Relaxed structures from a DFT study of interstitial Na in B4C (Cm)

They can include metastable forms and reference structures, such as a clean host or a free molecule. Learned potentials proposed many of the starting structures, and made any amorphous part.

A periodic cell (B252C63Na, charge -3), relaxed in r2SCAN:
316
Lattice="1.4589 0 13.2618 -10.6971 -8.391 -4.4211 10.6971 -8.391 4.4211" pbc="T T T"
B -8.326 -7.529 -3.052
B -8.345 -9.344 -3.028
B -5.371 -9.77 -2.15
B -5.375 -7.023 -2.138
B -4.491 -11.191 -1.634
B -8.899 -8.434 -1.603
B -4.498 -5.598 -1.624
B -6.288 -11.196 -1.518
B -6.298 -5.602 -1.501
C -5.247 -8.401 -1.319
B -2.208 -11.177 -0.836
B -6.588 -8.39 -0.835
B -2.189 -5.603 -0.841
C -3.548 -11.192 -0.34
C -7.925 -8.388 -0.328
C -3.536 -5.595 -0.345
C -2.64 -13.989 -0.022
B -0.007 -11.197 0.01
B -4.371 -8.398 0
C -2.637 -8.399 -0.033
C -2.653 -2.789 -0.042
B -0.003 -0.023 0.028
B 0.953 -7.064 0.437
B 0.864 -15.37 0.549
B -3.502 -12.551 0.523
B 0.864 -12.637 0.537
B -7.869 -9.751 0.526
B -3.496 -9.828 0.524
B 0.869 -9.766 0.531
B -7.872 -7.029 0.543
B -3.484 -6.964 0.525
B -3.521 -4.226 0.508
B 0.944 -4.171 0.493
B 0.853 -1.473 0.569
B 2.477 -6.502 1.241
B -1.993 -14.892 1.349
B -1.994 -13.09 1.344
B -6.362 -10.288 1.343
B 2.372 -10.293 1.349
B -1.984 -9.294 1.345
B -1.952 -7.499 1.344
B -0.465 -6.54 1.341
B -0.471 -4.707 1.276
B 2.433 -4.69 1.317
B -1.987 -3.668 1.267
B -2.006 -1.885 1.343
B -0.576 -12.102 1.439
B 2.374 -12.1 1.352
B -0.572 -10.286 1.44
B -4.938 -9.305 1.431
B -4.937 -7.494 1.428
B -6.354 -6.494 1.365
B -0.577 -15.892 1.452
B -0.586 -0.927 1.457
B 1.128 -7.127 2.141
B -3.507 -4.199 2.244
B 0.938 -15.388 2.295
B -3.431 -12.562 2.27
B 0.939 -12.62 2.283
B 5.312 -12.568 2.282
B -7.789 -9.752 2.279
B -3.424 -9.807 2.273
B 0.934 -9.764 2.295
B 5.322 -9.811 2.263
B -7.796 -7.01 2.292
B -3.431 -6.971 2.267
B 5.339 -6.971 2.26
B 0.969 -4.233 2.286
B 5.337 -4.222 2.268
B 0.87 -1.513 2.356
B 1.946 -5.648 2.707
B -2.556 -13.986 2.789
B 1.813 -11.196 2.791
B -2.522 -8.398 2.81
B 6.201 -8.392 2.781
B 0.276 -5.837 2.835
B -2.563 -2.766 2.789
B 0.016 -11.183 2.909
B -4.342 -8.385 2.902
B 4.404 -8.388 2.891
C -3.48 -5.585 3.013
C 1.076 -14.002 3.111
C -3.297 -11.193 3.097
C 5.434 -11.181 3.089
C -7.668 -8.386 3.115
C 1.046 -8.416 3.064
C 5.468 -5.598 3.086
Na -1.508 -4.892 3.085
C 0.939 -2.896 3.206
B -0.267 -13.986 3.582
B -4.636 -11.168 3.571
B 4.095 -11.187 3.58
B -9.015 -8.391 3.574
B 8.487 -8.399 3.584
B 4.135 -5.597 3.591
B -0.26 -7.924 3.724
B -4.587 -5.561 3.89
C -1.609 -13.983 4.079
C -5.975 -11.18 4.08
C 2.761 -11.194 4.088
C -1.655 -8.442 4.117
C 7.144 -8.386 4.074
C -0.315 -6.45 4.136
C 2.8 -5.601 4.082
B -0.287 -3.231 4.125
C -1.715 -2.759 4.131
C -6.024 -5.589 4.158
B 1.945 -13.99 4.434
C 3.679 -13.988 4.413
B -2.432 -11.198 4.429
C -0.7 -11.187 4.401
B 6.304 -11.177 4.406
B -6.807 -8.391 4.443
C -5.078 -8.387 4.416
B 1.917 -8.388 4.388
C 3.675 -8.392 4.384
B 6.326 -5.597 4.416
B 1.947 -2.802 4.417
C 3.679 -2.798 4.397
B -2.866 -5.542 4.566
B -1.711 -6.96 4.82
B -1.555 -12.624 4.947
B 2.807 -9.816 4.936
B -1.582 -9.749 4.931
B 7.185 -9.745 4.936
B 2.82 -6.971 4.938
B 7.197 -7.031 4.944
B 2.795 -4.234 4.948
B 2.817 -12.552 4.957
B -5.936 -9.827 4.957
B -5.964 -6.951 4.991
B -1.79 -4.056 5.071
B 0.037 -6.392 5.691
B -0.139 -4.502 5.725
B -0.049 -15.874 5.768
B 4.33 -13.085 5.778
B -0.048 -12.086 5.767
B 5.728 -12.074 5.832
B -0.056 -10.283 5.756
B 5.738 -10.269 5.834
B -4.436 -9.305 5.784
B 1.368 -9.287 5.847
B 4.326 -9.29 5.751
B -4.451 -7.518 5.82
B 4.336 -7.499 5.758
B 5.753 -6.506 5.847
B 5.747 -4.688 5.848
B 4.318 -3.701 5.763
B -0.056 -0.891 5.765
B 1.38 -14.892 5.867
B 1.375 -13.079 5.864
B -2.996 -12.105 5.857
B -3.005 -10.294 5.863
B -7.383 -9.313 5.869
B -7.393 -7.502 5.886
B 1.391 -7.46 5.905
B -3.065 -6.525 5.924
B 1.354 -3.64 5.896
B 1.395 -1.855 5.863
B -3.154 -4.654 5.987
B -1.484 -6.978 6.636
B -1.482 -12.609 6.697
B 2.896 -12.566 6.706
B -5.873 -9.828 6.709
B -1.485 -9.759 6.685
B 2.893 -9.813 6.687
B 7.25 -9.76 6.686
B -5.885 -6.985 6.731
B 2.92 -6.978 6.689
B 7.265 -7.016 6.693
B 2.883 -4.216 6.697
B -1.558 -4.106 6.747
B -0.636 -5.546 7.14
B 3.794 -13.983 7.246
B -0.612 -11.184 7.207
B -5.008 -8.41 7.242
B 3.785 -8.4 7.203
B 3.772 -2.793 7.212
B 1.982 -13.984 7.335
B -2.403 -11.184 7.325
B 6.322 -11.179 7.315
B 1.991 -8.397 7.32
B 10.704 -8.423 7.348
B -2.453 -5.569 7.347
B 6.345 -5.593 7.314
B 1.982 -2.775 7.337
B -6.797 -8.418 7.358
C -1.336 -13.98 7.526
C -5.722 -11.206 7.523
C 3.016 -11.186 7.522
C -1.338 -8.371 7.491
C 7.395 -8.385 7.52
C -5.759 -5.595 7.548
C 3.017 -5.598 7.51
C -1.368 -2.722 7.571
B -2.691 -8.332 7.922
B 1.637 -5.616 7.889
B 1.67 -11.18 7.98
B 6.055 -8.403 7.998
C 0.337 -11.193 8.502
C -4.018 -8.392 8.499
C 4.72 -8.398 8.505
C 0.321 -5.582 8.458
B -0.477 -13.987 8.848
C 1.255 -13.986 8.83
B -4.847 -11.189 8.84
C -3.118 -11.185 8.815
C 5.597 -11.185 8.837
B -0.49 -8.387 8.814
C 1.251 -8.39 8.803
C 9.99 -8.39 8.829
C -3.138 -5.598 8.838
B 3.883 -5.59 8.827
C 5.624 -5.591 8.8
C 1.25 -2.786 8.82
B 3.868 -11.183 8.858
C -7.519 -8.424 8.853
B 8.258 -8.381 8.853
B -4.877 -5.604 8.86
B -0.485 -2.777 8.853
B 0.382 -6.946 9.33
B 0.386 -4.233 9.34
B 0.395 -15.421 9.374
B -3.971 -12.625 9.358
B 4.708 -12.622 9.411
B 0.388 -12.549 9.372
B 0.382 -9.823 9.351
B 4.751 -9.752 9.376
B 9.115 -9.816 9.369
B -3.979 -9.746 9.362
B -3.993 -7.037 9.373
B 4.768 -7.027 9.35
B 9.14 -6.949 9.367
B -4.009 -4.166 9.378
B 4.772 -4.155 9.35
B 0.392 -1.353 9.374
B 1.896 -14.889 10.203
B 1.888 -13.083 10.202
B -2.47 -12.088 10.184
B -2.474 -10.287 10.18
B 6.248 -10.278 10.213
B 1.884 -9.283 10.168
B 1.893 -7.486 10.166
B -2.485 -6.495 10.191
B 6.279 -6.487 10.168
B -2.489 -4.694 10.192
B 6.282 -4.693 10.171
B 1.896 -3.698 10.175
B 1.894 -1.899 10.191
B -1.049 -14.899 10.278
B -1.054 -13.081 10.277
B 3.285 -12.073 10.3
B 6.197 -12.062 10.26
B -5.428 -10.29 10.277
B 3.297 -10.261 10.282
B -1.057 -9.296 10.258
B 7.684 -9.28 10.296
B -1.057 -7.48 10.256
B 7.697 -7.466 10.278
B -5.44 -6.524 10.292
B 3.326 -6.501 10.258
B 3.328 -4.68 10.257
B -1.057 -3.704 10.268
B -1.048 -1.884 10.285
B 0.46 -15.412 11.126
B 0.454 -12.565 11.123
B 0.455 -9.813 11.1
B 4.809 -9.751 11.128
B 9.206 -9.786 11.126
B 0.456 -6.969 11.086
B 4.85 -7.011 11.094
B 9.216 -6.955 11.116
B 0.459 -4.224 11.096
B 4.851 -4.171 11.095
B 0.465 -1.377 11.123
B 4.784 -12.595 11.152
B 1.329 -13.991 11.646
B 1.332 -8.395 11.608
B 10.088 -8.377 11.633
B 5.728 -5.592 11.61
B 1.337 -2.804 11.63
B -0.464 -13.988 11.749
B 5.66 -11.168 11.669
B -0.463 -8.391 11.731
B 8.296 -8.375 11.746
B 3.947 -5.587 11.706
B -0.461 -2.798 11.739
B 3.88 -11.172 11.768
C 0.588 -11.186 11.939
C 4.991 -8.369 11.935
C 0.604 -5.601 11.912
B 7.981 -11.226 12.406
B 3.642 -8.424 12.38
B 8.013 -5.584 12.397
B 3.631 -2.794 12.415
B 3.603 -13.999 12.453
C 2.263 -14.007 12.945
C 6.64 -11.199 12.932
C 2.304 -8.44 12.87
C 11.04 -8.385 12.926
C 6.675 -5.594 12.906
C 2.293 -2.796 12.913
B 5.866 -8.395 13.248
C 7.591 -8.396 13.233
B 1.54 -5.621 13.186
C 3.266 -5.6 13.174
C 3.177 -11.199 13.251
B 6.717 -9.838 13.782
B 6.741 -6.961 13.769
B 8.227 -9.296 14.603
B 8.233 -7.498 14.602
B 5.252 -13.092 14.713
B 5.271 -9.299 14.681
B 5.313 -7.486 14.657
B 5.291 -3.708 14.684
C 11.291 -8.398 16.378

A periodic cell (B252C63Na, charge -2, net moment 1 μB), relaxed in r2SCAN:
316
Lattice="1.4589 0 13.2618 -10.6971 -8.391 -4.4211 10.6971 -8.391 4.4211" pbc="T T T"
B -8.323 -7.527 -3.057
B -8.34 -9.341 -3.034
B -5.369 -9.77 -2.148
B -5.373 -7.023 -2.137
B -4.489 -11.19 -1.632
B -8.896 -8.432 -1.609
B -4.496 -5.598 -1.622
B -6.286 -11.196 -1.519
B -6.295 -5.602 -1.503
C -5.243 -8.399 -1.315
B -2.205 -11.18 -0.838
B -6.587 -8.393 -0.84
B -2.189 -5.602 -0.846
C -3.545 -11.188 -0.339
C -7.925 -8.392 -0.334
C -3.534 -5.593 -0.341
C -2.638 -13.988 -0.024
B -0.003 -11.197 0.005
B -4.368 -8.394 0.004
C -2.634 -8.393 -0.027
C -2.653 -2.79 -0.041
B -0.001 -0.021 0.022
B 0.959 -7.064 0.43
B 0.868 -15.369 0.544
B 0.868 -12.637 0.531
B -3.499 -12.549 0.521
B -7.868 -9.754 0.522
B -3.493 -9.825 0.528
B 0.874 -9.767 0.526
B -7.875 -7.033 0.534
B -3.484 -6.957 0.532
B -3.522 -4.228 0.512
B 0.95 -4.171 0.482
B 0.858 -1.47 0.561
B 2.479 -6.503 1.236
B -1.991 -14.891 1.346
B -1.991 -13.089 1.342
B 2.378 -12.1 1.347
B -6.361 -10.287 1.342
B 2.376 -10.294 1.345
B -1.979 -9.292 1.348
B -1.951 -7.496 1.345
B -0.465 -6.543 1.336
B -0.467 -4.705 1.266
B 2.435 -4.69 1.315
B -1.986 -3.665 1.26
B -2.004 -1.882 1.343
B -0.574 -15.891 1.447
B -0.572 -12.102 1.435
B -0.567 -10.286 1.437
B -4.935 -9.302 1.434
B -4.936 -7.489 1.434
B -6.361 -6.496 1.358
B -0.582 -0.926 1.452
B 1.129 -7.125 2.135
B 0.94 -15.387 2.29
B -3.428 -12.562 2.268
B 0.942 -12.62 2.277
B 5.315 -12.568 2.281
B -7.791 -9.756 2.276
B -3.418 -9.806 2.276
B 0.937 -9.766 2.289
B 5.324 -9.811 2.263
B -7.804 -7.015 2.282
B -3.423 -6.97 2.281
B 5.34 -6.971 2.259
B -3.501 -4.194 2.254
B 0.975 -4.228 2.272
B 5.339 -4.222 2.268
B 0.879 -1.506 2.344
B 1.943 -5.648 2.704
B -2.554 -13.985 2.786
B 1.816 -11.196 2.786
B -2.515 -8.396 2.814
B 6.202 -8.392 2.781
B 0.267 -5.825 2.804
B -2.566 -2.757 2.79
B 0.02 -11.184 2.905
B -4.337 -8.387 2.907
B 4.405 -8.389 2.89
C 1.077 -14.001 3.105
C -3.293 -11.192 3.095
C 5.437 -11.182 3.09
C -7.67 -8.388 3.11
C 1.056 -8.415 3.057
C -3.448 -5.58 3.079
C 5.469 -5.598 3.085
Na -1.485 -4.833 3.075
C 0.951 -2.889 3.192
B -0.267 -13.985 3.575
B -4.633 -11.174 3.57
B 4.096 -11.186 3.572
B -9.017 -8.392 3.574
B 8.489 -8.395 3.581
B 4.136 -5.6 3.589
B -0.24 -7.924 3.715
B -4.711 -5.59 3.683
C -1.607 -13.983 4.077
C -5.972 -11.18 4.078
C 2.763 -11.195 4.083
C -1.634 -8.436 4.119
C 7.146 -8.386 4.073
C -0.306 -6.435 4.131
C -6.057 -5.595 4.145
C 2.797 -5.604 4.075
B -0.279 -3.162 4.088
C -1.71 -2.749 4.13
B 1.944 -13.991 4.427
C 3.678 -13.99 4.408
B -2.429 -11.196 4.425
C -0.697 -11.187 4.397
B 6.305 -11.178 4.407
B -6.808 -8.395 4.438
C -5.074 -8.386 4.413
B 1.923 -8.392 4.383
C 3.677 -8.392 4.384
B 6.328 -5.596 4.414
B 1.953 -2.806 4.413
C 3.682 -2.8 4.394
B -2.735 -5.56 4.578
B -1.555 -12.624 4.944
B 2.814 -12.552 4.949
B -1.568 -9.754 4.928
B 2.809 -9.819 4.932
B 7.185 -9.744 4.934
B -1.689 -6.998 4.875
B 2.816 -6.971 4.935
B 7.198 -7.03 4.942
B 2.8 -4.238 4.945
B -5.932 -9.828 4.953
B -5.96 -6.962 4.983
B -1.737 -4.054 5.077
B 4.324 -9.289 5.75
B 0.005 -6.418 5.702
B -0.131 -4.516 5.734
B -0.05 -15.876 5.763
B 4.322 -13.085 5.772
B -0.049 -12.087 5.762
B 5.728 -12.077 5.836
B -0.053 -10.287 5.756
B 5.738 -10.268 5.835
B -4.428 -9.298 5.779
B 1.369 -9.295 5.843
B -4.446 -7.504 5.812
B 4.331 -7.495 5.756
B 5.753 -6.504 5.845
B 5.75 -4.687 5.846
B 4.321 -3.702 5.761
B -0.055 -0.893 5.763
B 1.375 -14.895 5.858
B 1.37 -13.08 5.856
B -2.995 -12.103 5.853
B -3 -10.29 5.857
B -7.379 -9.313 5.866
B -7.391 -7.502 5.88
B 1.38 -7.478 5.891
B -3.065 -6.496 5.925
B 1.364 -3.654 5.888
B 1.393 -1.864 5.858
B -3.11 -4.651 5.979
B -1.475 -6.989 6.649
B -1.481 -12.609 6.693
B 2.886 -12.565 6.698
B -5.865 -9.825 6.704
B -1.483 -9.762 6.683
B 2.893 -9.815 6.683
B 7.25 -9.755 6.684
B -5.883 -6.982 6.725
B 2.905 -6.976 6.686
B 7.266 -7.014 6.69
B 2.887 -4.217 6.696
B -1.559 -4.106 6.756
B 3.759 -13.985 7.23
B -0.61 -11.186 7.205
B -5.002 -8.405 7.236
B 3.777 -8.399 7.202
B -0.621 -5.534 7.151
B 3.774 -2.793 7.211
B 1.966 -13.986 7.327
B -2.401 -11.185 7.323
B 6.324 -11.174 7.314
B 1.983 -8.4 7.316
B 10.706 -8.421 7.343
B 6.348 -5.592 7.312
B 1.983 -2.779 7.334
B -6.794 -8.415 7.353
B -2.426 -5.579 7.361
C -1.337 -13.98 7.523
C -5.717 -11.203 7.519
C 3.016 -11.187 7.518
C -1.347 -8.375 7.496
C 7.394 -8.383 7.519
C -5.75 -5.595 7.541
C 3.022 -5.598 7.511
C -1.37 -2.724 7.572
B 1.66 -5.603 7.934
B 1.67 -11.181 7.982
B -2.694 -8.359 7.951
B 6.054 -8.395 7.995
C 0.337 -11.193 8.5
C -4.024 -8.393 8.504
C 4.717 -8.397 8.499
C 0.331 -5.582 8.464
B -0.478 -13.987 8.846
C 1.252 -13.987 8.825
B -4.845 -11.19 8.839
C -3.116 -11.186 8.815
B 3.873 -11.184 8.849
C 5.605 -11.187 8.828
C -7.515 -8.422 8.847
B -0.491 -8.388 8.819
C 1.248 -8.392 8.8
B 8.259 -8.377 8.85
C 9.991 -8.388 8.826
C -3.129 -5.601 8.842
B 3.892 -5.591 8.826
C 5.63 -5.591 8.799
C 1.251 -2.788 8.818
B -4.87 -5.604 8.857
B -0.484 -2.778 8.854
B 4.772 -7.028 9.349
B 0.384 -6.948 9.334
B 0.389 -4.231 9.345
B 4.776 -4.156 9.35
B 0.394 -15.422 9.371
B -3.969 -12.625 9.358
B 0.389 -12.55 9.369
B 4.724 -12.617 9.398
B 0.382 -9.825 9.351
B 4.754 -9.752 9.37
B 9.117 -9.806 9.37
B -3.98 -9.749 9.365
B -3.99 -7.037 9.375
B 9.141 -6.947 9.364
B -4.004 -4.166 9.378
B 0.394 -1.354 9.373
B 1.897 -14.89 10.198
B 1.891 -13.086 10.196
B -2.468 -12.088 10.184
B 6.217 -12.07 10.236
B -2.473 -10.287 10.182
B 6.255 -10.279 10.203
B 1.887 -9.286 10.165
B 1.896 -7.488 10.163
B -2.481 -6.496 10.194
B 6.282 -6.487 10.166
B -2.485 -4.694 10.194
B 6.284 -4.693 10.169
B 1.9 -3.699 10.175
B 1.897 -1.9 10.188
B -1.049 -14.898 10.276
B -1.052 -13.08 10.276
B 3.294 -12.08 10.291
B -5.427 -10.291 10.277
B 3.302 -10.267 10.276
B -1.056 -9.297 10.262
B 7.685 -9.278 10.292
B -1.055 -7.481 10.26
B 7.698 -7.466 10.275
B -5.437 -6.523 10.29
B 3.33 -6.503 10.256
B 3.332 -4.681 10.255
B -1.054 -3.704 10.27
B -1.047 -1.884 10.285
B 0.462 -15.412 11.123
B 0.458 -12.566 11.119
B 4.798 -12.6 11.14
B 0.458 -9.815 11.1
B 4.818 -9.756 11.12
B 9.205 -9.786 11.125
B 0.46 -6.971 11.086
B 4.855 -7.013 11.092
B 9.217 -6.955 11.114
B 0.462 -4.223 11.097
B 4.854 -4.171 11.094
B 0.467 -1.376 11.121
B 1.333 -13.991 11.641
B 1.337 -8.398 11.606
B 10.089 -8.378 11.631
B 5.731 -5.593 11.609
B 1.34 -2.804 11.629
B -0.461 -13.988 11.747
B 5.673 -11.176 11.657
B -0.458 -8.391 11.734
B 8.297 -8.374 11.745
B 3.95 -5.589 11.703
B -0.459 -2.798 11.739
B 3.888 -11.178 11.759
C 0.591 -11.188 11.936
C 4.996 -8.375 11.929
C 0.605 -5.602 11.908
B 3.61 -13.997 12.446
B 7.981 -11.213 12.419
B 3.648 -8.426 12.377
B 8.013 -5.585 12.398
B 3.637 -2.791 12.41
C 2.27 -14.006 12.939
C 6.639 -11.2 12.931
C 2.31 -8.44 12.866
C 11.04 -8.386 12.924
C 6.676 -5.594 12.906
C 2.298 -2.795 12.909
C 3.183 -11.2 13.244
B 5.868 -8.396 13.245
C 7.593 -8.396 13.232
B 1.54 -5.622 13.181
C 3.267 -5.603 13.171
B 6.717 -9.838 13.781
B 6.743 -6.961 13.768
B 8.228 -9.296 14.603
B 8.234 -7.498 14.602
B 5.256 -13.092 14.71
B 5.272 -9.3 14.679
B 5.314 -7.487 14.655
B 5.294 -3.708 14.684
C 11.293 -8.397 16.375

A periodic cell (B96C24Na, charge -2, net moment 1 μB), relaxed in HSE06:
121
Lattice="-4.8622 0 8.8409 -8.7521 -5.594 -0.0004 8.7521 -5.594 0.0004" pbc="T T T"
B -4.357 -8.366 0.017
C -7.024 -5.612 0.007
B 0.004 -0.013 0.017
B 0.963 -7.058 0.434
B 0.877 -9.77 0.537
B -3.487 -6.937 0.542
B 5.258 -6.931 0.482
B -3.514 -4.215 0.501
B 0.941 -4.162 0.49
B 5.269 -4.216 0.508
B 0.866 -1.458 0.558
B 2.465 -6.488 1.244
B -1.979 -9.284 1.348
B -1.955 -7.486 1.348
B -0.462 -6.536 1.336
B -0.468 -4.703 1.27
B 2.429 -4.678 1.322
B -1.987 -3.656 1.255
B -1.996 -1.873 1.325
B -0.567 -10.285 1.436
B -4.935 -7.482 1.447
B 3.839 -7.466 1.375
B -6.392 -6.529 1.393
B -6.391 -4.717 1.362
B -4.967 -3.682 1.401
B 3.839 -3.689 1.426
B -0.575 -0.911 1.442
B 1.121 -7.118 2.138
B 5.317 -6.944 2.243
B -3.496 -4.181 2.241
B -3.412 -9.796 2.266
B 0.925 -9.775 2.3
B -3.426 -6.959 2.286
B 0.973 -4.215 2.275
B 0.879 -1.488 2.338
B 1.935 -5.637 2.709
B -2.513 -8.385 2.813
B 0.261 -5.811 2.796
B -6.968 -5.621 2.813
B -2.561 -2.741 2.776
B -4.331 -8.383 2.905
B -8.755 -5.602 2.914
B -4.368 -2.768 2.877
C 1.047 -8.411 3.058
C -3.447 -5.564 3.073
C 5.458 -5.582 3.087
Na -1.485 -4.812 3.07
C 0.95 -2.876 3.191
B 4.127 -5.582 3.59
B -0.244 -7.912 3.712
B -4.719 -5.573 3.666
C -1.634 -8.427 4.122
C -0.314 -6.423 4.113
C -6.061 -5.588 4.133
C 2.786 -5.598 4.08
B -0.275 -3.147 4.091
C -1.706 -2.736 4.121
B -2.447 -11.178 4.436
C -5.081 -8.382 4.4
B 1.91 -8.379 4.391
C -9.474 -5.58 4.408
C -5.097 -2.785 4.394
B 1.949 -2.803 4.416
B -2.731 -5.547 4.562
B -1.586 -9.745 4.936
B -1.681 -6.984 4.86
B 2.807 -6.962 4.942
B 2.793 -4.231 4.946
B -5.952 -6.957 4.962
B -5.977 -4.208 4.956
B -1.583 -1.406 4.951
B -1.734 -4.037 5.063
B -0.001 -6.407 5.683
B -0.134 -4.506 5.712
B -4.452 -9.295 5.764
B -4.446 -7.504 5.789
B -8.823 -6.479 5.766
B -8.829 -4.681 5.758
B -4.481 -3.674 5.8
B -4.444 -1.893 5.774
B -3.018 -10.274 5.865
B -7.378 -7.464 5.866
B 1.368 -7.46 5.889
B -3.054 -6.485 5.903
B -7.411 -3.676 5.853
B 1.358 -3.651 5.886
B -3.016 -0.892 5.879
B -3.102 -4.64 5.96
B -1.463 -6.971 6.627
B -1.496 -9.747 6.689
B -10.251 -6.985 6.708
B -5.87 -6.969 6.7
B 2.883 -6.962 6.696
B -5.897 -4.201 6.696
B 2.872 -4.222 6.7
B -1.545 -4.091 6.737
B -0.607 -5.516 7.126
B -4.999 -8.404 7.215
B -9.374 -5.575 7.212
B -5.011 -2.786 7.224
B -6.78 -8.378 7.344
B -11.17 -5.581 7.348
B -2.388 -5.562 7.319
B -6.789 -2.785 7.322
C -1.323 -8.345 7.478
C -5.717 -5.589 7.501
C 3.032 -5.594 7.527
C -1.351 -2.726 7.572
B -2.675 -8.397 7.906
B 1.67 -5.588 7.943
B -7.059 -5.587 7.99
B -2.7 -2.784 7.991
C -4 -8.44 8.456
C -8.405 -5.582 8.494
C 0.333 -5.563 8.451
C -4.042 -2.789 8.493
C -7.498 -8.374 8.829
B -0.48 -8.371 8.803
B -4.778 -5.614 8.768
C -3.055 -5.592 8.776
C -7.508 -2.776 8.797

A periodic cell (B96C24Na, charge -3), relaxed in HSE06 with forces of up to 0.17 eV/Å left:
121
Lattice="-4.8622 0 8.8409 -8.7521 -5.594 -0.0004 8.7521 -5.594 0.0004" pbc="T T T"
B -4.354 -8.37 0.012
C -7.021 -5.615 0.006
B 0.001 -0.01 0.02
B 0.959 -7.059 0.437
B 0.888 -9.772 0.534
B -3.481 -6.944 0.535
B 5.262 -6.93 0.476
B -3.513 -4.211 0.498
B 0.941 -4.162 0.498
B 5.27 -4.224 0.497
B 0.872 -1.455 0.561
B 2.467 -6.489 1.242
B -1.979 -9.289 1.343
B -1.952 -7.491 1.346
B -0.457 -6.533 1.343
B -0.465 -4.7 1.28
B 2.433 -4.681 1.316
B -1.985 -3.657 1.263
B -1.992 -1.874 1.326
B -0.559 -10.283 1.436
B -4.931 -7.485 1.441
B 3.842 -7.464 1.37
B -6.384 -6.531 1.397
B -6.379 -4.722 1.361
B -4.967 -3.677 1.395
B 3.839 -3.69 1.42
B -0.571 -0.907 1.444
B 1.126 -7.12 2.142
B 5.32 -6.948 2.24
B -3.503 -4.183 2.23
B -3.414 -9.797 2.259
B -3.429 -6.96 2.271
B -7.813 -4.184 2.299
B 0.977 -4.217 2.288
B 0.883 -1.485 2.346
B 1.947 -5.637 2.706
B -2.516 -8.389 2.805
B 0.281 -5.822 2.825
B -6.935 -5.62 2.824
B -2.557 -2.749 2.771
B -4.331 -8.379 2.899
B -8.74 -5.599 2.916
B -4.368 -2.77 2.874
C -3.484 -5.568 3.009
C 1.04 -8.415 3.061
C 5.461 -5.583 3.083
Na -1.509 -4.885 3.073
C 0.94 -2.876 3.201
B 4.132 -5.577 3.589
B -0.259 -7.913 3.72
B -4.599 -5.541 3.874
C -1.649 -8.433 4.118
C -0.316 -6.439 4.117
C -6.031 -5.579 4.144
C 2.794 -5.593 4.083
B -0.276 -3.215 4.12
C -1.705 -2.748 4.114
B -2.446 -11.182 4.436
C -5.086 -8.385 4.4
B 1.903 -8.373 4.398
C -9.47 -5.581 4.406
C -5.106 -2.782 4.396
B 1.945 -2.796 4.42
B -2.859 -5.528 4.548
B -1.703 -6.945 4.8
B -1.598 -9.743 4.935
B 2.816 -6.961 4.944
B 2.787 -4.227 4.949
B -1.58 -1.414 4.944
B -5.952 -6.942 4.967
B -5.996 -4.209 4.968
B -1.781 -4.043 5.05
B 0.033 -6.375 5.674
B -0.138 -4.494 5.703
B -4.459 -9.302 5.763
B -4.444 -7.517 5.791
B -8.822 -6.476 5.764
B -8.833 -4.675 5.757
B -4.498 -3.672 5.819
B -4.438 -1.898 5.776
B -3.021 -10.278 5.866
B -7.371 -7.453 5.872
B 1.383 -7.43 5.908
B -3.05 -6.513 5.901
B -7.42 -3.657 5.863
B 1.349 -3.636 5.895
B -3.013 -0.897 5.878
B -3.142 -4.641 5.964
B -1.468 -6.961 6.608
B -1.499 -9.744 6.687
B -10.249 -6.985 6.704
B -5.863 -6.966 6.702
B 2.902 -6.957 6.701
B -5.909 -4.194 6.707
B 2.866 -4.222 6.701
B -1.538 -4.09 6.721
B -0.624 -5.529 7.116
B -5 -8.407 7.217
B -9.375 -5.573 7.21
B -5.008 -2.781 7.234
B -6.777 -8.374 7.346
B -11.168 -5.582 7.346
B -2.412 -5.549 7.302
B -6.783 -2.773 7.331
C -1.311 -8.339 7.469
C -5.718 -5.587 7.51
C 3.033 -5.59 7.529
C -1.346 -2.724 7.567
B -2.669 -8.371 7.88
B 1.646 -5.618 7.864
B -7.059 -5.588 7.993
B -2.693 -2.8 7.983
C 0.33 -5.568 8.437
C -3.99 -8.439 8.451
C -8.406 -5.582 8.491
C -4.032 -2.789 8.498
C -7.496 -8.382 8.824
B -0.477 -8.369 8.798
B -4.777 -5.61 8.775
C -3.059 -5.59 8.772
C -7.501 -2.772 8.801
